DFT results

r2SCAN+rVV10//rev-vdW-DF2 predicts that the reaction CoCp(CO)2(g) + 1/2 CH3CH(CH3)OH(g) → Co(s) + CpH(g) + 1/2 CH3C(CH3)O(g) + 2 CO(g) (remark: this method missed its lab check, putting depositions too far uphill) has an electronic reaction energy of 2.11 eV, a reaction free energy with each gas at 1 bar (200 °C) of 0.48 eV, a reaction free energy with each gas at 1 bar (300 °C) of 0.18 eV and a reaction free energy with each gas at 1 bar (400 °C) of -0.12 eV.

r2SCAN+rVV10//rev-vdW-DF2 gives the reaction ScCp3(g) + SiH4(g) → ScSi(s) + 3 CpH(g) + 1/2 H2(g) (remark: this method missed its lab check, putting depositions too far uphill) an electronic reaction energy of 1.68 eV, a reaction free energy with each gas at 1 bar (200 °C) of 0.60 eV, a reaction free energy with each gas at 1 bar (300 °C) of 0.36 eV and a reaction free energy with each gas at 1 bar (400 °C) of 0.13 eV.

rev-vdW-DF2 gives the reaction MoO2(acac)2(g) + H2(g) → Mo(s) + 6 CO(g) + 4 CH4(g) (acac: acetylacetonate) (remark: this method missed its lab check, putting depositions too far uphill) an electronic reaction energy of 6.24 eV, a reaction free energy with each gas at 1 bar (200 °C) of -0.14 eV, a reaction free energy with each gas at 1 bar (300 °C) of -1.36 eV and a reaction free energy with each gas at 1 bar (400 °C) of -2.56 eV.

r2SCAN+rVV10//rev-vdW-DF2 predicts that 5 Ti(N(CH3)2)4 + 3 SiH3CH3 → Ti5Si3 + 20 CH3NCH2 + 13 H2 + 3 CH4 (Ti5Si3 solid, all other species gaseous) (remark: this method missed its lab check, putting depositions too far uphill) has an electronic reaction energy of 28.44 eV, a reaction free energy with each gas at 1 bar (200 °C) of 6.90 eV, a reaction free energy with each gas at 1 bar (300 °C) of 3.10 eV and a reaction free energy with each gas at 1 bar (400 °C) of -0.72 eV.

RPBE//rev-vdW-DF2 gives the deposition of Mo5Si3(s) from 5 MoOCl4(g), 3 SiCl4(g) and 21 H2(g) with release of 32 HCl(g) and 5 H2O(g) (remark: this method missed its lab check, putting depositions too far uphill) an electronic reaction energy of 8.57 eV, a reaction free energy with each gas at 1 bar (200 °C) of 2.98 eV, a reaction free energy with each gas at 1 bar (300 °C) of 1.62 eV and a reaction free energy with each gas at 1 bar (400 °C) of 0.30 eV.

rev-vdW-DF2 gives the reaction Ru(hfac)2(CO)2(g) + 6 HCOOH(g) → Ru(s) + 18 CO(g) + H2(g) + 12 HF(g) (hfac: hexafluoroacetylacetonate) (remark: this method missed its lab check, putting depositions too far uphill) an electronic reaction energy of 14.64 eV, a reaction free energy with each gas at 1 bar (200 °C) of -4.92 eV, a reaction free energy with each gas at 1 bar (300 °C) of -8.58 eV and a reaction free energy with each gas at 1 bar (400 °C) of -12.24 eV.

RPBE//rev-vdW-DF2 gives the reaction 2 Ni(PF3)4(g) + 3 AlI3(g) + 9/2 H2(g) → Ni2Al3(s) + 8 PF3(g) + 9 HI(g) (remark: this method missed its lab check, putting depositions too far uphill) an electronic reaction energy of 7.96 eV, a reaction free energy with each gas at 1 bar (200 °C) of 1.71 eV, a reaction free energy with each gas at 1 bar (300 °C) of 0.56 eV and a reaction free energy with each gas at 1 bar (400 °C) of -0.58 eV.

optB88-vdW//rev-vdW-DF2 predicts that the reaction W((CH3)3CN)2(N(CH3)2)2(g) + 24 N2O(g) → W(s) + 12 CO2(g) + 15 H2(g) + 26 N2(g) (remark: this method missed its lab check, putting depositions too far uphill) has an electronic reaction energy of -50.06 eV, a reaction free energy with each gas at 1 bar (200 °C) of -72.21 eV, a reaction free energy with each gas at 1 bar (300 °C) of -75.97 eV and a reaction free energy with each gas at 1 bar (400 °C) of -79.82 eV.

RPBE//rev-vdW-DF2 gives the reaction 8/3 Ni2Al3(s) + NiCp(NO)(g) → 1/3 Al2O3(s) + 19/3 NiAl(s) + AlN(s) + 15/4 C(s) + 5/4 CH4(g) (remark: this method missed its lab check, putting depositions too far uphill) an electronic reaction energy of -8.76 eV, a reaction free energy with each gas at 1 bar (200 °C) of -8.62 eV, a reaction free energy with each gas at 1 bar (300 °C) of -8.58 eV and a reaction free energy with each gas at 1 bar (400 °C) of -8.54 eV.

RPBE//rev-vdW-DF2 gives the reaction Co(acac)2(g) + 2/3 Si3H8(g) → CoSi2(s) + 6/5 CH2CCCCH2(g) + 4 CO(g) + 109/15 H2(g) (acac: acetylacetonate) (remark: this method missed its lab check, putting depositions too far uphill) an electronic reaction energy of 7.73 eV, a reaction free energy with each gas at 1 bar (200 °C) of -0.80 eV, a reaction free energy with each gas at 1 bar (300 °C) of -2.26 eV and a reaction free energy with each gas at 1 bar (400 °C) of -3.74 eV.

optB88-vdW//rev-vdW-DF2 predicts that the reaction MoF5(g) + 13 SiHCl3(g) → MoSi2(s) + 27/4 SiCl4(g) + 4 SiCl3F(g) + 1/4 SiF4(g) + 13/2 H2(g) (remark: this method missed its lab check, putting depositions too far uphill) has an electronic reaction energy of -6.28 eV, a reaction free energy with each gas at 1 bar (200 °C) of -7.27 eV, a reaction free energy with each gas at 1 bar (300 °C) of -7.42 eV and a reaction free energy with each gas at 1 bar (400 °C) of -7.59 eV.

RPBE//rev-vdW-DF2 gives the reaction NiCp2(g) + 5/16 (CH3)3CNH2(g) → Ni(s) + 35/16 CpH(g) + 5/16 HCN(g) (remark: this method missed its lab check, putting depositions too far uphill) an electronic reaction energy of 0.23 eV, a reaction free energy with each gas at 1 bar (200 °C) of -0.75 eV, a reaction free energy with each gas at 1 bar (300 °C) of -0.93 eV and a reaction free energy with each gas at 1 bar (400 °C) of -1.10 eV.

optB88-vdW//rev-vdW-DF2 predicts that the reaction 1/2 [RhCl(CO)2]2(g) + 1/12 B2H6(g) → Rh(s) + 1/6 BCl3(g) + 2 CO(g) + 1/2 HCl(g) (remark: this method missed its lab check, putting depositions too far uphill) has an electronic reaction energy of 1.45 eV, a reaction free energy with each gas at 1 bar (200 °C) of -0.07 eV, a reaction free energy with each gas at 1 bar (300 °C) of -0.36 eV and a reaction free energy with each gas at 1 bar (400 °C) of -0.64 eV.

rev-vdW-DF2 gives the reaction Ti(N(CH3)2)2Cl2(g) + 2 SiH3N(CH3)2(g) → TiSi2(s) + 4 CH3NCH2(g) + 4 H2(g) + 2 HCl(g) (remark: this method missed its lab check, putting depositions too far uphill) an electronic reaction energy of 7.06 eV, a reaction free energy with each gas at 1 bar (200 °C) of 2.01 eV, a reaction free energy with each gas at 1 bar (300 °C) of 1.13 eV and a reaction free energy with each gas at 1 bar (400 °C) of 0.24 eV.

rev-vdW-DF2 gives the reaction Ni(iPr-amd)2(g) + 2 SiH4(g) → NiSi2(s) + 2 CH3CH(CH3)NCHCH3(g) + 2 CH3CHCH2(g) + H2(g) + 2 NH3(g) (iPr-amd: N,N'-diisopropylacetamidinate) (remark: this method missed its lab check, putting depositions too far uphill) an electronic reaction energy of -1.72 eV, a reaction free energy with each gas at 1 bar (200 °C) of -4.85 eV, a reaction free energy with each gas at 1 bar (300 °C) of -5.52 eV and a reaction free energy with each gas at 1 bar (400 °C) of -6.18 eV.

RPBE//rev-vdW-DF2 predicts that the reaction Ti(N(CH3)2)3Cp(g) + 4 Al(CH3)3(g) + 9/2 H2(g) → Al3Ti(s) + AlCp(g) + 3 HCN(g) + 15 CH4(g) (remark: this method missed its lab check, putting depositions too far uphill) has an electronic reaction energy of -4.98 eV, a reaction free energy with each gas at 1 bar (200 °C) of -9.94 eV, a reaction free energy with each gas at 1 bar (300 °C) of -11.01 eV and a reaction free energy with each gas at 1 bar (400 °C) of -12.04 eV.

r2SCAN+rVV10//rev-vdW-DF2 gives the reaction 9 Mo2N(s) + (CH3)3CNH2(g) → 4 Mo2C(s) + 10 MoN(s) + 11/2 H2(g) (remark: not checked against measurements) an electronic reaction energy of -0.79 eV, a reaction free energy with each gas at 1 bar (200 °C) of -3.88 eV, a reaction free energy with each gas at 1 bar (300 °C) of -4.26 eV and a reaction free energy with each gas at 1 bar (400 °C) of -4.65 eV.

RPBE//rev-vdW-DF2 gives the reaction Ni(EtCp)2(g) → Ni(s) + 19/2 C(s) + 9/2 CH4(g) (remark: this method missed its lab check, putting depositions too far uphill) an electronic reaction energy of -4.84 eV, a reaction free energy with each gas at 1 bar (200 °C) of -6.89 eV, a reaction free energy with each gas at 1 bar (300 °C) of -7.26 eV and a reaction free energy with each gas at 1 bar (400 °C) of -7.62 eV.

optB88-vdW//rev-vdW-DF2 gives the reaction Ir(hfac)(CO)2(g) + 10 O3(g) + 5/2 H2(g) → Ir(s) + 7 CO2(g) + 10 O2(g) + 6 HF(g) (hfac: hexafluoroacetylacetonate) (remark: this method missed its lab check, putting depositions too far uphill) an electronic reaction energy of -37.99 eV, a reaction free energy with each gas at 1 bar (200 °C) of -44.29 eV, a reaction free energy with each gas at 1 bar (300 °C) of -45.68 eV and a reaction free energy with each gas at 1 bar (400 °C) of -47.04 eV.

r2SCAN+rVV10//rev-vdW-DF2 gives Ni(CO)4(g) + Al(CH3)3(g) → NiAl(s) + 4 CO(g) + 3 CH3(g) (remark: this method missed its lab check, putting depositions too far uphill) an electronic reaction energy of 6.48 eV, a reaction free energy with each gas at 1 bar (200 °C) of 2.85 eV, a reaction free energy with each gas at 1 bar (300 °C) of 2.18 eV and a reaction free energy with each gas at 1 bar (400 °C) of 1.53 eV.

rev-vdW-DF2 predicts that Pt(CH3)2(CO)2(g) + H2(g) → Pt(s) + 2 CO(g) + 2 CH4(g) (remark: this method missed its lab check, putting depositions too far uphill) has an electronic reaction energy of -0.78 eV, a reaction free energy with each gas at 1 bar (200 °C) of -1.93 eV, a reaction free energy with each gas at 1 bar (300 °C) of -2.17 eV and a reaction free energy with each gas at 1 bar (400 °C) of -2.40 eV.

optB88-vdW//rev-vdW-DF2 gives the reaction Nb(CH3O)5(g) + 2 SiH2I2(g) → NbSi2(s) + 5 HCHO(g) + 5/2 H2(g) + 4 HI(g) (remark: this method missed its lab check, putting depositions too far uphill) an electronic reaction energy of 10.41 eV, a reaction free energy with each gas at 1 bar (200 °C) of 4.00 eV, a reaction free energy with each gas at 1 bar (300 °C) of 2.90 eV and a reaction free energy with each gas at 1 bar (400 °C) of 1.81 eV.

r2SCAN+rVV10//rev-vdW-DF2 gives the reaction ZrCl4(g) + 4 SiH2I2(g) → ZrSi2(s) + 2 SiCl2(g) + 4 H2(g) + 8 I(g) (remark: this method missed its lab check, putting depositions too far uphill) an electronic reaction energy of 17.93 eV, a reaction free energy with each gas at 1 bar (200 °C) of 13.28 eV, a reaction free energy with each gas at 1 bar (300 °C) of 12.35 eV and a reaction free energy with each gas at 1 bar (400 °C) of 11.41 eV.